Simulation summary

C, substitutional boron in a sheet, under +2% of biaxial strain in its plane, 3.12% B by r2SCAN → workfunction 5.19 eV
In2Al2PSb3 (Pmm2) by MACE-MPA-0 (machine-learned potential) → bulk modulus B_0 51 GPa
CdHg₂Zn₅S₈ (Pm, monoclinic) by PBE+D3(BJ) → directional harmonic mean hole mass ⟨1/m_h*⟩⁻¹ 0.390 m0, alloy formation enthalpy from the Pm parent compounds Hg₃Zn₅S₈ and Cd₃Zn₅S₈ 0.115 meV/atom
Hf₄TiSe₁₀ (C2/m, monoclinic) by r²SCAN+D3(BJ) → average spacing between adjacent layers 6.168 Å
SiGeC₂O₈ (P1, triclinic) by r2SCAN → calculated band gap E_g 5.40 eV
Cd2HgS2Se (P3m1), (11-20) surface, 4.3 Å film by HSE06@PBE → electron affinity (EA) 3.87 eV
Na₂MnCl₄(010) (Pbam, orthorhombic), 11.7 Å film by PBEsol → maximum atom-resolved spin moment 4.269 Bohr magnetons
ZrSi₂GeO₈ (P2/m, monoclinic) by MACE-MPA-0 (machine-learned potential) → Hill-averaged shear modulus G_H 139.7 GPa, Hill Young's modulus E_H 350.1 GPa, highest Γ-point phonon frequency of the simulation cell 839.1 cm^-1, alloy formation enthalpy from the P2/m parent compounds ZrGe₃O₈ and ZrSi₃O₈ 2.931 meV/atom
TiRuO₃ (R3c, rhombohedral) by PBE → density 6.299 g cm⁻³, mean distance to the closest neighbouring atom 1.979 Å, lattice parameter along the a axis 4.873 Å, c-axis lattice parameter 15.15 Å, average bond length from Ti to its 6 closest atoms 2.036 Å
HfZr₂Ti₂N₅ (Immm, orthorhombic) by PET-MAD-S 1.6 (machine-learned potential) → atomic volume 11.1 Å³/atom
Ga₂TeSe (P3̄m1, trigonal), isolated sheet, 1 layer by PBE+D3(BJ) (remark: doubtful) → ionization energy 5.44 eV
BaNiS₂(100) (P4/nmm, tetragonal), 6.5 Å film by PBE → specific surface energy 0.65 J m-2
wurtzite AlAs(101̄0), 14.0 Å film by revPBE → calculated band gap E_g 1.57 eV; vs measured: bulk AlAs (cubic, F-43m): band gap 2.16 eV (indirect)
MgZnO₂ (R3̄m, rhombohedral), aluminum on the zinc site, 1 in 8 by r2SCAN → calculated largest eigenvalue gap in the neighborhood of the Fermi level 2.810 eV, calculated occupied-unoccupied gap 0.000 eV; vs measured: Mg0.5Zn0.5O (alloy): band gap 4.5 eV (film, metastable solid solution)
ZrO2 (P42/nmc), P substituting for O, 1 in 16 by PBE (remark: doubtful) → total magnetic moment per cell 1 Bohr magnetons, maximum atom-resolved spin moment 0.491 Bohr magnetons
Cd₂SSe (Pmc2₁, orthorhombic) by Stillinger-Weber (force field) → atomic volume 26.2 Å³/atom